DFT results

| compound | system | method | remark | added area-specific resistance vs. the undoped boundary [fΩ m²] | resistance-area product [fΩ m²] | average electron reflection coefficient [%] | Landauer G/A [×10¹⁵ S/m²] |
|---|---|---|---|---|---|---|---|
| Zn-doped Σ13 (510)[001] symmetric tilt GB in fcc Cu | substitutional at Cu site, 1.02 solute atoms/nm² | PBEsol + Landauer transport | the same calculation in r2SCAN missed its lab check on pure metals' clean boundaries; may not be converged | -0.005 | 0.106 | 10.7 | 1.011 |
| O at the Σ17 (530)[001] symmetric tilt grain boundary in bcc W | interstitial, 3.42 solute atoms per nm² | PBEsol + Landauer transport | the same calculation in r2SCAN missed its lab check on pure metals' clean boundaries; the solute changed the boundary's structure; the functionals differ widely on the added resistance; may not be converged | -0.16 | 1.24 | 53.4 | 0.4300 |